DFT results

| crystal | symmetry | theory | result |
|---|---|---|---|
| Hf2ZrPd | P4/mmm | r²SCAN | calculated band gap 0.00 eV |
| Sr6N2Te3 | I4/mmm | r²SCAN | cell volume per atom 31.0 Å³ per atom |